Task: estimate the r²SCAN on HSE06 geometries result for cobalt in an interstitial position in corundum (aluminum oxide) (charge +2, spin 3/2, about Ci symmetry, nucleus: Al with 6 O at 1.82 to 1.99 Å and 1 Co at 2.25 Å, 2.25 Å from the atom with the most spin, mean of 2 alike) (remark: the isotropic part lacks core polarization).
Answer: isotropic ²⁷Al hyperfine coupling a -6.45 MHz and axial ²⁷Al hyperfine coupling b (A∥ = a + 2b) 1.10 MHz

Task: estimate the r²SCAN-D4//ωB97X-D3(BJ) result for the gas-phase protolysis InCp + CH3CH2OH → In(CH3CH2O) + CpH (remark: the same calculation in ωB97M-V missed its lab check on activation energies; the saddle lies below the separated products).
Answer: activation enthalpy at 298 K (from separated reactants, singlet path) 37.4 kJ/mol

Task: estimate the HISS result for O-vacancy defect near the interface between Al₂O₃ and Ge(001) (6.0 Å into the amorphous Al2O3 from interface 1, the upper (001) face of Ge against Al2O3, total charge +1, reaction: H in the O vacancy → the vacancy + H on a nearby anion) (remark: one path at one site in one model; a route with other bond changes is lower; an end point may not be fully relaxed; more than one step, with one saddle converged; the path dips below its end; not checked against measurements).
Answer: reverse barrier 0.53 eV

Q: What does r²SCAN+rVV10 give for WO₃ in the amorphous state (108-atom supercells, 3 samples) (remark: a learned potential made the glass; its cells are open ones, with large voids)?
A: The calculated median gap at Γ with tail states is 2.69 eV.